Calculated properties

RPBE-D3//r²SCAN+rVV10 gives OH adsorbed on hydroxylated wurtzite ZnO(10-10), with 3.0 terminal OH, 3.0 bridging OH and 3.0 H2O per nm² (coverage 0.75 per nm², reacted: OH2 (with H from the surface, unbound)) (remark: not checked against measurements; other products may be lower) a reactive adsorption energy E_ads vs. gas-phase adsorbate (more negative = stronger binding) of -0.91 eV.

LAK on r²SCAN geometries predicts that an O atom (bonded to 2 In and 2 Ga; 3.14 Å from the defect) at interstitial H (charge +1; as a hydroxyl; nearest metals Ga at 2.5 Å, Ga at 2.6 Å, In at 2.7 Å, In at 3.0 Å and In at 3.0 Å) in indium gallium oxide (amorphous, 1 In per 1 Ga) (remark: such values missed their lab check; a learned potential made the glass) has a C_Q(¹⁷O) of 2.29 MHz.

optB88-vdW//rev-vdW-DF2 gives the CHNCHC adsorbate on the Co/Si-terminated CoSi(100) facet (remark: the same calculation in rev-vdW-DF2 missed its lab check) a reaction energy to form it from the gases CH4, NH3 and H2 of 4.44 eV.

LC-ωPBE-D3(BJ)/SMD//B3LYP-D4 gives the reaction HF + Si(OH)3(N(SiH3)2) → SiF(OH)3 + SiH3(NHSiH3) in aqueous solution (undissociated molecules at 1 mol/L in pure water, no explicit solvent) (remark: checked against only a few measurements; the continuum hydrates HF too weakly) a Gibbs free energy of reaction at 25 °C of -67.3 kJ mol⁻¹.

PBE0-D3(BJ)//ωB97X-D3(BJ) predicts that the gas-phase dissociative electron attachment e⁻ + n-Si4H10 → SiH3SiHSiH2SiH3 + H⁻ (parent molecule: tetrasilane) (remark: not checked against measurements) has a thermodynamic energy threshold E_thr at 0 K of 2.87 eV.

r²SCAN+rVV10 predicts that acetylacetone (enol) adsorbed on hydroxylated monoclinic HfO2(001), with 7.6 bridging OH per nm² (coverage 0.95 per nm², reacted: split into C5H7O2 (on Hf) and H (on O), 1 O-H bond opened) (remark: not checked against measurements; other products may be lower) has a reactive adsorption energy E_ads vs. gas-phase adsorbate (more negative = stronger binding) of -1.43 eV.

rev-vdW-DF2 predicts that an ordered monolayer of the silanetriol C18H40O3Si (O-H* + R-Si(OH)3 → O-Si(OH)2R* + H2O, R = octadecyl) on (0001) face of beta-Si3N4 covered with 6.0 OH and 6.0 NH per nm² (4 molecules per nm², 2 per cell) (remark: this kind of calculation missed its lab check; such tilts were far too large; the silanes aren't cross-linked) has an avg. tail tilt vs. surface normal of 44 degrees.

rev-vdW-DF2//r²SCAN+rVV10 gives MoO2Cl2 adsorbed on a full inhibitor layer of 1,2,4-triazole (bound by triazole → C2H3N3*; 2.6 per nm²) on Mo(110) (clean surface) (1.54 nm² cell) (remark: not checked against measurements) a molecular adsorption energy, E(surface + molecule) − E(surface) − E(molecule) of -2.46 eV.

harmonic transition-state theory on rev-vdW-DF2 predicts that the splitting of adsorbed Ta(NH)I2 into adsorbed Ta(NH)I and one iodine adatom on the nitrogen-terminated (10-11) plane of epsilon-phase TaN (remark: this method missed its lab check on barriers) has a log10(k_f/s⁻¹) at 200 °C of 9.9, a log10(k_f/s⁻¹) at 300 °C of 10.3, a log10(k_f/s⁻¹) at 400 °C of 10.6 and a log10(k_rev/s⁻¹) at 300 °C, per site at unit coverages of 9.6.

r²SCAN with a full core hole predicts that an O atom (neighbours Ga at 1.83 Å (which has 4 O), Ga at 1.83 Å (4 O), In at 2.08 Å (5 O)) in low-density a-InGaZnO4 (ρ = 5.53 g/cm³) (defect-free, quenched sample 4, 1 eV broadening, energy scale calibrated to ZnO's measured peak) (remark: such values missed their lab check; a learned potential made the glass) has an E_onset (O K-edge, σ = 0.25 Mb) of 533.07 eV, a centroid energy of the O K-edge absorption spectrum between 528 and 548 eV of 538.66 eV and an energy position E_max of the only O K-edge XAS maximum of 535.5 eV.

transition-state theory on optB88-vdW//r²SCAN+rVV10 gives bis(ethylcyclopentadienyl)ruthenium adsorbed on a full inhibitor layer of 1,2-ethanedithiol (bound by ethanedithiol → C2H5S2* + ½ H2; 3.2 per nm²) on Ru(0001) (clean surface) (1.57 nm² cell) (remark: not checked against measurements; with estimated vibrations) an E_a(molecular desorption, 250 °C) in the Arrhenius rate law of 0.78 eV, a common logarithm of k_des in s⁻¹ for the molecularly adsorbed species leaving intact at 150 °C of 8.9, a common logarithm of k_des in s⁻¹ for the molecularly adsorbed species leaving intact at 250 °C of 10.7 and a common logarithm of k_des in s⁻¹ for the molecularly adsorbed species leaving intact at 350 °C of 11.9.

r²SCAN with semicore states predicts that an O atom (bonded to 2 In and 1 Zn at 1.92 to 2.11 Å) in amorphous In-Ga-Zn-O (In:Ga:Zn = 3:1:2) (defect-free, quenched sample 6) (remark: such values missed their lab check; a learned potential made the glass) has a C_Q(¹⁷O) of 5.27 MHz.

r²SCAN predicts that an O atom (bonded to 3 In and 1 Zn; 3.56 Å from the defect) at an O vacancy holding one H (charge -1; as H on metal; the missing O was bonded to 1 In, 1 Ga and 1 Zn; nearest metals Zn at 1.8 Å, In at 1.8 Å, In at 2.8 Å, In at 2.9 Å and Ga at 3.1 Å) in amorphous In-Ga-Zn-O (In:Ga:Zn = 4:2:3) (remark: such values missed their lab check; a learned potential made the glass; metals trap two of the electrons, and in HSE06 such forms are almost never as stable as charge +1) has a C_Q(¹⁷O) of -2.94 MHz and an EFG asymmetry parameter η of 0.38.

r²SCAN with spin–orbit coupling + Boltzmann transport with a constant mean free path predicts that YAuSi (P63/mmc, #194) (r2SCAN structure) (remark: not checked against measurements) has a transverse Lorentz-force magnetoresistance Δρ/ρ (mean over three axes, B × MFP = 100 T nm) of 1.5 %, a transverse Lorentz-force magnetoresistance Δρ/ρ (mean over three axes, B × MFP = 1000 T nm) of 43 %, a longitudinal Lorentz-force magnetoresistance Δρ/ρ_0 (three-axis mean, B × mean free path = 100 T nm) of 0.35 % and a longitudinal Lorentz-force magnetoresistance Δρ/ρ_0 (three-axis mean, B × mean free path = 1000 T nm) of 8.3 %.

scalar-relativistic LDA gives an isolated neutral Ne–Ba atom pair (lowest electronic state found, relative to the separate atoms) (remark: not checked against measurements) a potential energy of interaction with the atoms 1.2 Å apart of 39.86 eV, a potential energy of interaction with the atoms 1.3 Å apart of 27.52 eV, a potential energy of interaction with the atoms 1.4 Å apart of 19.18 eV, a potential energy of interaction with the atoms 1.5 Å apart of 13.33 eV, a potential energy of interaction with the atoms 1.6 Å apart of 9.170 eV and a potential energy of interaction with the atoms 1.8 Å apart of 4.174 eV.

LAK predicts that LaPt5 (P6/mmm, #191) (r2SCAN structure) has a Sharvin conductance per unit area through the (0001) plane of 0.877 ×10¹⁵ S/m², a Sharvin conductance per unit area through the (10-10) plane of 0.529 ×10¹⁵ S/m², a Sharvin conductance per unit area through the (11-20) plane of 0.532 ×10¹⁵ S/m² and a Sharvin conductance per unit area through the (10-11) plane of 0.773 ×10¹⁵ S/m².

r²SCAN+rVV10 gives a single CO molecule on a pristine freestanding hexagonal SiO2 bilayer a zero-point vibrational energy (ZPVE) correction at the penetration transition state, referenced to the free gas of 0.055 eV.

r²SCAN+rVV10 gives wurtzite-type AlN with magnesium substituted on 25% and tantalum on 12.5% of the cation sites (stress-free, one quasi-random Al30Mg12Ta6N48 cell) (remark: this method missed its lab check) an ε_∞,⊥ of 4.75 and an extraordinary component of the high-frequency dielectric tensor, E ∥ c of 5.10.

ωB97M-V//ωB97X-D3(BJ) gives gaseous Al(NEt2)3 (name: tris(diethylamido)aluminium) (remark: the ion is at best metastable) an Al 3p character of the added electron's orbital in the geometry-optimised anion of 47 %, an Al 3s character of the added electron's orbital in the geometry-optimised anion of 20 %, a N 2p character of the added electron's orbital in the geometry-optimised anion of 13 %, a C 2p character of the added electron's orbital in the geometry-optimised anion of 5 %, an excess-electron MO fraction outside the free atoms' occupied AO shells (optimized anion) of 7 % and a √⟨r²⟩ of the excess-electron orbital at the anion's equilibrium structure of 2.3 Å.

r²SCAN + T-matrix and Boltzmann transport gives yttrium substituting for silicon in 3C-SiC (charge -1, no free-carrier scattering, 1e20 defects/cm³) (remark: this method missed its lab check on dopants that give free carriers; the defect's scattering is probably a little low; may not be converged in the phonon mesh) a k_L (T = 200 K) of 266 W m⁻¹ K⁻¹, a k_L (T = 400 K) of 163 W m⁻¹ K⁻¹ and a k_L (T = 600 K) of 119 W m⁻¹ K⁻¹.

r²SCAN ΔSCF on HSE06 geometries gives an O atom (bonded to 2 Hf at 1.91 to 1.99 Å with an angle of 158°; 2.6 Å from the defect's centre; 0.6 Å into the monoclinic HfO2 from the interface) at an O vacancy with added 2 H (charge -2; 1.2 Å into the monoclinic HfO2 from the interface) in a stack of monoclinic HfO2(001) on amorphous SiO2 (remark: atoms' shifts narrowly missed their lab check; one small model of the interface) an O 1s binding energy shift with respect to the same atom without the defect of -0.95 eV.

r²SCAN+rVV10 predicts that EtNH2 adsorbed on bare Si(100), with buckled dimers (p(2×2)) (coverage 0.85 per nm², intact) has a minimum N-Si distance between adsorbate N and surface Si of 1.93 Å and a largest C-N bond length change upon adsorption of 0.029 Å.

r²SCAN+rVV10 predicts that the reaction Ta-O + NH3 → Ta-NH2 + H-O of one molecule with one Ta-O bond in vitreous Ta2O5 (at one 1.92 Å bond picked for a low product, with the attacked Ta bonded to 5 O, and the leaving O to 2 Ta at an angle of 153° to the bond) (remark: this method missed its lab check on reaction energies; a learned potential made the glass; other bonds change too; the search is unsure in glasses with a metal; the attacked bond doesn't fully break) has an E(product) − E(empty glass) − E(free molecule) of -0.66 eV.

DLPNO-CCSD(T)/CBS//B3LYP-D4 plus ωB97M-V/SMD solvation with no outer waters predicts that the conversion of aqueous [Zn(H2O)6]²⁺ to [Zn(CHO2)(H2O)5]⁺ by uptake of CHO2⁻ and loss of H2O (ligand, in any protonation state: formate) (remark: the same calculation in ωB97M-V/SMD missed its lab check; the method's mean absolute error on like measurements is 9.5 log units) has a log₁₀ K_bind (25 °C) of 6.4.

ωB97X-D3(BJ) predicts that gaseous MoCl2(PMe3) (name: dichloro(trimethylphosphine)molybdenum) has a zero-point energy of 3.203 eV.

DD-PBE0 predicts that F interstitial in an amorphous In-Ga mixed oxide (In:Ga = 3:1 by moles of metal) (at a site where it rests at charge -1 as a fluoride ion, with F bonded to Ga at 2.02 Å, In at 2.22 Å, Ga at 2.33 Å, Fermi level at the conduction band minimum, against ½F2) (remark: a learned potential made the glass; not checked against measurements; one site in one model) has a defect formation energy, q = -1 of -2.51 eV.

r²SCAN gives sodium substituting for silicon in zinc-blende GeSi (F-43m, #216) a shortest Na–Ge separation, defect charge 0 of 2.64 Å, a Na displacement from the ideal lattice site, charge state 0 of 1.09 Å, a shortest Na–Ge separation, defect charge -2 of 2.65 Å and a Na displacement from the ideal lattice site, charge state -2 of 1.11 Å.

r²SCAN+rVV10 predicts that H adsorbed on clean Ni(110), coverage 2.9 nm⁻² (0.68 nm² cell) (remark: from a provisional projection; its electronic state is in doubt) has a baseline mean ICOHP per surviving Ni–Ni back bond, prior to modification, surface Ni that goes on to bond 1 added H of -1.10 eV and a back-bond strength as mean ICOHP after modification, intact Ni–Ni bonds of surface Ni bonded to 1 added H of -1.01 eV.

transition-state theory on rev-vdW-DF2//r²SCAN+rVV10 gives RuO4 adsorbed on a full inhibitor layer of 1,3-dimethylimidazol-2-ylidene (bound by IMe → C5H7N2* + ½ H2; 3.4 per nm²), less one molecule per cell, on bare Cu(111) (1.48 nm² cell) (remark: not checked against measurements; the inhibitors move aside, over an unknown barrier; with estimated vibrations) an E_a(molecular desorption, 250 °C) in the Arrhenius rate law of 2.97 eV, a common logarithm of k_des in s⁻¹ for the molecularly adsorbed species leaving intact at 150 °C of -18.4, a common logarithm of k_des in s⁻¹ for the molecularly adsorbed species leaving intact at 250 °C of -11.6 and a common logarithm of k_des in s⁻¹ for the molecularly adsorbed species leaving intact at 350 °C of -7.0.

r²SCAN predicts that the 12 non-hydroxyl O atoms (those within 4 Å of the defect) at interstitial H (charge +1; as a hydroxyl; nearest metals Zn at 2.2 Å, In at 2.6 Å, In at 2.7 Å, In at 2.8 Å and In at 2.9 Å) in amorphous In-Ga-Zn-O (In:Ga:Zn = 10:1:1) (remark: not checked against measurements; a learned potential made the glass; without the cell's charged background, about 0.2 eV higher per unit of positive charge) has a site-averaged initial-state O 1s CLBE shift relative to the same sites without the defect of 0.15 eV.

HSE06-D3//r²SCAN+rVV10 predicts that MoO2Cl2 on hydroxylated bixbyite Y2O3(111) with 3.1 bridging OH per nm² (coverage 0.52 per nm², reacted: split into MoO2Cl (on O and Y) and Cl (on Y), 1 Mo-Cl bond opened) (remark: not checked against measurements; other products may be lower) has a reactive adsorption energy E_ads vs. gas-phase adsorbate (more negative = stronger binding) of -3.51 eV.

ωB97M-V/SMD//B3LYP-D4 predicts that water-induced In–O bond scission in aqueous In(OH)F(H2O)-OIn(OH)2(H2O) (a molecular model of In2O3) (3 further explicit waters, in pure water, hydrolysis) (remark: this method missed its lab check; includes the metal's uptake of water; the metal may hold too few waters; forms with a further bridge, which can be much lower, were left out) has a relative Gibbs energy of the pre-reactive complex (25 °C, separated reactants as zero) of -49.6 kJ mol⁻¹, a Gibbs free energy of activation for In–O bond cleavage at 25 °C relative to the separated reactants of -3.2 kJ mol⁻¹ and a ΔG of the product complex vs. separated reactants (25 °C) of -10.6 kJ mol⁻¹.